{"formula": "MgV₂ZrO₆", "sg": "#146", "case": "Sn-for-vanadium substitution (site 1 of 2), 1 in 8", "xc": "r²SCAN", "net μ_spin per cell [μ_B]": 15, "largest local magnetic moment (spin contribution) [μ_B]": 1.920}
{"formula": "hcp Ca", "sg": "P63/mmc", "xc": "optB86b-vdW", "N(E) within ~0.2 eV of E_F [states/eV per atom]": 1.395, "Fermi-surface average of v_F [10⁵ m/s]": 3.265}
{"formula": "Se18S8I", "sg": "P1", "case": "far pair", "xc": "r²SCAN+D3(BJ)", "shortest I···I pair distance d_min [Å]": 4.347}
{"formula": "TiMo₃", "sg": "#71", "xc": "PET-MAD-S 1.6 (machine-learned potential)", "bulk modulus B [GPa]": 176}